Simulation summary

formula & symmetry & system & method & remark & surface formation energy [J/m^2] \\
\hline
Sc₆CN₂ & C2/m & (401̄) slab & DFT-r2SCAN & - & 1.5 \\
MgCoSi₂ & Cmcm & (130) slab, no spin & DFT-r2SCAN & - & 1.4 \\
SnSe3 & Cmcm & (110) surface & r2SCAN+rVV10 & perhaps lowered by a distortion & 0.1 \\
AgCuCdSiS₄ & I4̄ & (001) slab & r2SCAN+rVV10 & may be polar & 1.3 \\
BaAu₂Bi₄ & P4₂/mnm & (311) slab & r2SCAN+rVV10 & - & 0.6 \\
K₂ZnSiO₄ & Pca2₁ & (010) slab & DFT-r2SCAN & - & 0.8 \\
ordered Ag₂Mg₀.₁₂₅Zn₀.₈₇₅SiSe₄ & I4̄ & (101) slab & DFT-r2SCAN & - & 0.3 \\
YMn2O5 & Pbam & (101) surface & r2SCAN+rVV10 & - & 1.8 \\
CaPdHg₅ & P4/mmm & (112) slab & DFT-r2SCAN & - & 0.5 \\
LuCuO₃ & Pnma & (111) slab & r2SCAN+U & - & 1.5 \\
Pd8CuAu2 & C2/m & (112) surface & DFT-r2SCAN & - & 1.4 \\
ordered ZnSe₀.₂₅S₀.₇₅ & R3m & (112̄3) slab & DFT-r2SCAN & - & 0.7 \\
Sc₄BiS₂ & Cmcm & (131) slab & DFT-r2SCAN & - & 0.9 \\
Rh2AlSi2 & P-3m1 & (01-11) surface & DFT-r2SCAN & - & 1.3 \\
TiPtAl & P6₃/mmc & (112̄4) slab & DFT-r2SCAN & - & 1.8 \\
SrGa2O4 & P21 & (010) surface & DFT-r2SCAN & - & 1.3 \\
Fe4AlSi3 & R3 & (0001) surface & DFT-r2SCAN & - & 2.3 \\
Ca7PdF16 & R-3m & (10-17) surface & DFT-r2SCAN & - & 0.6 \\
ZrCrMn & Pm & (101) slab & DFT-r2SCAN & - & 2.0 \\
PtCuSn₂ & P3̄m1 & (101̄0) slab & DFT-r2SCAN & - & 1.0 \\
SrZn2As2 & Pnma & (012) surface & DFT-r2SCAN & - & 0.7 \\
Ti₁₃O₂₂ & Cmce & (110) slab & DFT-r2SCAN & - & 1.2 \\
Ti₅N₂ & C2/c & (112) slab & r2SCAN+rVV10 & - & 2.5 \\
Zr₂RuOs & Fm3̄m & (110) slab & DFT-r2SCAN & - & 2.4 \\
CaTaO₂N & Pna2₁ & (110) slab & DFT-r2SCAN & - & 1.5 \\
Rb₂O₂ & Immm & (001) slab & DFT-r2SCAN & - & 0.3 \\
Cu₂SiTe₃ & Cc & (110) slab & DFT-r2SCAN & may be polar & 0.4 \\
Hf₂O & Pnnm & (111) slab & DFT-r2SCAN & - & 1.9 \\
ZrSn₂F₈ & C2/m & (201) slab & r2SCAN+rVV10 & - & 0.2 \\
Cs₂Ag₃Bi₂ & R3̄m & (011̄8) slab & DFT-r2SCAN & - & 0.1 \\
Pb₅Ti₅O₁₄ & P1 & (102̄) slab & r2SCAN+U+rVV10 & may be polar & 1.1 \\
Mg₃MoN₄ & Pmn2₁ & (120) slab & r2SCAN+rVV10 & - & 1.5 \\